At the HSE06 hybrid DFT level, Al4NP2Bi in Pmm2 (on the lattice of Ga4NP2Bi) (remark: without LO-TO splitting) shows a highest phonon wavenumber at q = 0 (without LO–TO splitting) of 492 1/cm.
At the DFT (PBEsol) level, GaAlP2 in P3m1 (+2.4% shear strain between [1-100] and [0001]) (remark: without LO-TO splitting) shows a highest phonon wavenumber at q = 0 (without LO–TO splitting) of 438 1/cm.